Task: estimate the HSE06 hybrid DFT result for trirutile Li2GeF6.
Answer: unit-cell edge length a 4.598 Å, c lattice constant 8.827 Å, D_calc 3.568 g/cc, ⟨d_NN⟩ 1.852 Å and minimum interatomic distance 1.800 Å

Task: estimate the DFT-LDA result for a Ge-on-C substitution (site 2 of 2) in Zr5C4N (No. 12) (1 in 12).
Answer: near-Fermi-level density of states (DOS, window half-width ≈ 0.4 eV) 0.217 states/eV per atom

Task: estimate the HSE06 hybrid DFT result for Ir5W4Mg(110) (No. 123) (3.9 Å film).
Answer: near-Fermi-level density of states (DOS, window half-width ≈ 0.2 eV) 0.717 states/eV per atom

Q: What does HSE06 hybrid DFT give for a neutral vacant Rh site (10-fold site) in In7Rh5 (No. 107) (36-atom cell)?
A: The near-Fermi-level density of states (DOS, window half-width ≈ 0.4 eV) is 0.424 states/eV per atom.